alpha-lithium gallium oxide, gap: G0W0; the Bethe-Salpeter equation (on r2SCAN's bands, from G0W0's gap); calculated optical gap (first bright exciton, based on the G₀W₀ band gap): 6.69 eV